[DFT (PBEsol)] Sr3AuSn3 (P-1, #2), neutral He interstitial, cell size N_atoms = 28: density of states N(E) averaged over approximately EF ± 0.4 eV = 0.323 states/eV per atom
[DFT-LDA] Mg3PdIn (C2/m), (100) surface, 10.2 Å film (remark: doubtful: it includes the strain energy of another functional's geometry): specific surface energy = 0.89 J/m^2
[PET-OMat-S (machine-learned potential)] MgFe6P4 (P-6m2, #187), neutral Fe monovacancy (4-fold site), 33-atom cell, chemical potentials of the pure elements: energy of formation = 0.99 eV
[r2SCAN meta-GGA] Bi3AsSe3 (P21/m): a-axis length = 8.576 Å, b lattice parameter = 4.210 Å, length of lattice vector c = 12.15 Å, density ρ = 7.198 g cm⁻³, average nearest-neighbor distance = 2.757 Å, lattice parameter β (conventional cell) = 99.20 °
[r²SCAN+D3(BJ)-ATM] InAlS3 (C2/m, #12), nanosheet, 2-layer: E_vac − E_VBM = 7.12 eV
[DFT (PBEsol)] La2Pd3InSn4 (P-4m2, #115), neutral In-on-Sn antisite defect (site 1 of 3), cell size N_atoms = 30: density of states N(E) averaged over approximately EF ± 0.4 eV = 0.395 states/eV per atom
[HSE06 hybrid DFT] (001)-oriented Sc2As surface (P4/nmm, #129), 7.4 Å thick layer: calculated band gap = 0.00 eV
[DFT (PBEsol)] Rb2PdPtO4 (Pm, #6), neutral O monovacancy (site 1 of 2), 32-atom cell, chemical potentials of the pure elements (remark: doubtful: it relaxed to a cell whose proportions differ from the given one's by over 8%): energy of formation = 2.78 eV
[DFT (PBEsol)] (001)-oriented Ca2NbN3 surface (C2/c, #15), 7.9 Å thick layer: electron affinity χ = 1.88 eV
[HSE06 hybrid DFT] CaNi2Ga (C2/m, #12), Na substitutional on Ca (20-fold site), 1 of 9 replaced: density of states N(E) averaged over approximately EF ± 0.4 eV = 0.344 states/eV per atom
[HSE06+D3] HfW2O8 (P-3m1, #164): calculated lowest direct band-gap energy E_dir = 5.322 eV
[HSE06 hybrid DFT] (100)-oriented Ru5Pt4 surface (I4/mmm, #139), 8.1 Å thick layer: density of states N(E) averaged over approximately EF ± 0.2 eV = 0.772 states/eV per atom